DFT results

molybdenum (Mo) in #229, cleavage along a (100) plane doped with S at Mo sites, sulfur sheet concentration 2.52/nm², equivalent to 1 in every 4 primitive planar cells, neutral supercell, split at an interlayer distance of 1.58 Å | PBEsol on rescaled r2SCAN geometries (remark: not checked against measurements; may be of another magnetic state) | relaxed work of separation (both faces together): 5.96 J/m²
copper (Cu) in #225, cleavage along a (100) plane doped with Ag at Cu sites, silver sheet concentration 3.92/nm², equivalent to 1 in every 4 primitive planar cells, neutral supercell, split at an interlayer distance of 1.79 Å | DFT-r2SCAN (remark: not checked against measurements) | relaxed work of separation (both faces together): 3.05 J/m²